Formula; System; Functional; Remark; Shortest Co-Co bond distance [Å]; Longest Co–Co bond length [Å]; d(Co–Al_ads) [Å]
bare Co(0001); "surface Co atom (bonded to 9 Co, and to Al of the adsorbate; level with the adsorbate-free surface's top heavy atom; one of 3 alike) beside reacted AlEt3 (split into C4H10Al (on Co) and C2H5 (on Co)), coverage 1.19 per nm²"; r2SCAN+rVV10; other products may be lower; 2.38; 2.50; 2.49